According to MEAM (force field), L11 CuPt (at 9 GPa) has a frequency of the lowest Γ-point optical mode (negative values denote imaginary frequencies) of 108.6 cm⁻¹.
At the r²SCAN+rVV10 level, C2CoSc in Amm2 shows a mean atomic volume of 10.3 Å³/atom.